DFT results

| crystal | symmetry | functional | result |
|---|---|---|---|
| BaSrCdAs2 | Cmc21 | r2SCAN+rVV10 shifted to the HSE06 gap | refractive index at 589 nm (along a) 3.71; refractive index at 589 nm (along b) 3.70; refractive index at 589 nm (along c) 3.47 |
| LaRh2PdB | P4/mmm | r2SCAN | mean interband ε2 from 800 to 2500 nm 16 |
| Mg2Ag3Zn | Cmmm | r2SCAN | resistivity times mean free path along worst axis 11.7 ×10⁻¹⁶ Ω m² |
| SrZn2In3 | C2/m | r2SCAN | electrons per atom (filled shells, Zn 3d) 10; band centre from the Fermi level (filled shells, Zn 3d) -7.62 eV; electrons per atom (filled shells, In 5s) 1.4; band centre from the Fermi level (filled shells, In 5s) -5.39 eV; electrons per atom (filled shells, In 5p) 2.5; band centre from the Fermi level (filled shells, In 5p) -2.89 eV |
| La4SbTe2S | P2/m | r2SCAN+rVV10 | volume 31.9 Å³ per atom |
| C36H34N2 | P-1 | r2SCAN+rVV10 | distance to the next valence band 0.72 eV |
| Ag3HgF7 | Cm | r2SCAN | nearest neighbours (Hg–F) 2.09 Å; nearest neighbours (Ag–F) 2.10 Å |
| MgNiGe2O6 | C2/c | r2SCAN+U | mean Bader basin volume (Mg) 4.9 Å³; mean Bader basin volume (Ni) 9.0 Å³; mean Bader basin volume (Ge) 7.9 Å³; mean Bader basin volume (O) 14.5 Å³ |
| TiRhIr2 | P4/mmm | r2SCAN | states at the Fermi level per eV per atom of its element (Ti 3d) 0.46; states at the Fermi level per eV per atom of its element (Rh 4d) 0.59; states at the Fermi level per eV per atom of its element (Ir 5d) 0.65 |
| Zr3ZnC | Cmcm | r2SCAN | unscreened plasma energy of free electrons 3.14 eV; least unscreened plasma energy over polarisations 2.28 eV; lowest plasmon 17.06 eV; plasmonic quality −ε1/ε2 at 633 nm 0.10; sunlight absorbed by an opaque piece 48 %; daylight through a 10 nm film 37 % |
| YPt2CuAl | I-4m2 | r2SCAN | colour CIELAB (L*) 78; colour CIELAB (a*) 5; colour CIELAB (b*) 5; colour CIELAB (C*) 7 |
| K6BaI8 | Fm-3m | r2SCAN shifted to the HSE06 gap with spin–orbit coupling | refractive index at long wavelengths 1.74; electronic permittivity 3.02; refractive index at 589 nm 1.78; Abbe number 25; onset of direct absorption at 1 per μm 4.81 eV; theoretical onset above band gap 0.02 eV |
| Ba2MgRe2N6 | R-3m | r2SCAN | electrons per atom (filled shells, Ba 5p) 6.0; band centre from the valence band top (filled shells, Ba 5p) -12.36 eV; electrons per atom (filled shells, Re 5d) 4.6; band centre from the valence band top (filled shells, Re 5d) -3.94 eV; electrons per atom (filled shells, N 2p) 4.2; band centre from the valence band top (filled shells, N 2p) -2.39 eV |
| Ag2Cr3NbS8 | P2221 | r2SCAN | mean Bader charge (Ag) 0.49 e; mean Bader charge (Cr) 1.41 e; mean Bader charge (Nb) 2.09 e; mean Bader charge (S) -0.91 e |
| AgPtGaO4 | Imma | r2SCAN | formation energy -1.03 eV per atom |
| Hf3Zr2P2 | C2/m | r2SCAN | elastic constant (C11) 123 GPa; elastic constant (C12) 135 GPa; elastic constant (C13) 95.6 GPa; elastic constant (C22) 204 GPa; elastic constant (C23) 114 GPa; elastic constant (C33) 212 GPa |